## orthorhombic Ba3Cu2O5 [Immm]
r²SCAN+rVV10 results
E_form: -2.08 eV per atom

## tetragonal Rh3PtAl4 [P4/mmm]
HSE results
E_form: -1.28 eV per atom

## orthorhombic SnPtS4 [Imma], lattice parameters set to SnPtSe4 values
HSE results
calculated band gap E_g: 1.78 eV

## Zr2SSeTe2 [P3m1], at 1 GPa
HSE06+D3(BJ) results
lowest zone-center optical phonon frequency (negative if imaginary): 36.40 cm⁻¹